Q: What does r²SCAN give for In2O4Zn3 (P-3m1)?
A: The energy of formation is -1.4 eV/atom.

Q: What does UppASD on a fit to orders in HSE06 give for CaO6Ru2 (P-31m)?
A: The Néel temperature that the spin dynamics takes is 304 K and the width of the highest magnons' line at 300 K is 4.3 THz.